r2SCAN on HSE06 geometries predicts that the H–As complex (H_i–As_Si) in alpha-quartz SiO2 in P3221, trigonal (charge -1, spin 1/2, about C1 symmetry, nucleus: O with 1 Si at 1.58 Å and 1 As at 1.98 Å, 1.98 Å from the atom with the most spin) (remark: this charge is never the stable one) has a nuclear quadrupole coupling constant of ¹⁷O of 3.57 MHz and an integrated spin magnetization in the atom's Voronoi volume of 0.058 electrons.
r2SCAN on HSE06 geometries gives the O–H complex (O_i–H_i) in HfO2 in Pca21, orthorhombic (charge 0, spin 1/2, about C1 symmetry, nucleus: O with 1 O at 2.05 Å and 3 Hf at 2.09 to 2.22 Å, 2.05 Å from the atom with the most spin) (remark: this charge is never the stable one; the electron may be partly the host's own) a nuclear quadrupole coupling constant of ¹⁷O of -5.36 MHz and an integrated spin magnetization in the atom's Voronoi volume of 0.412 electrons.